formula	symmetry	case	theory	phonon-induced electrical resistivity parallel to the basal plane at 300 K [micro-ohm cm]	phonon-induced electrical resistivity in the c direction at 300 K [micro-ohm cm]	dimensionless electron–phonon coupling λel-ph	electron mean free path λ (300 K) [nm]
SrAuSn	P4/nmm, tetragonal	on the lattice of SrRhSn	DFT (PBEsol)	76.83	158.3	0.902	2.563
CaZnGe	P4/nmm, tetragonal	-	DFT (r2SCAN)	36.67	513.4	0.235	11.78
IrCu₃	P6̄m2, hexagonal	-	DFT (r2SCAN)	8.306	11.65	0.433	9.521
ZrNbCGe	P-3m1	-	DFT (r2SCAN)	26.04	50.08	0.473	5.599
NiSnSb	R3̄m, rhombohedral	-	DFT (r2SCAN)	20.01	15.96	0.461	7.012
Ir₇Rh₂	P3̄1m, trigonal	-	DFT (r2SCAN)	6.873	7.455	0.436	7.032
Mg₂Y₂Au₂AgZn	P4̄m2, tetragonal	on the lattice of Mg2Sc2Au2AgZn	DFT (PBEsol)	22.88	23.24	0.531	5.467
YZrSnC	P6̄m2, hexagonal	on the lattice of ScZrSnC	DFT (r2SCAN)	13.29	127.6	0.253	11.34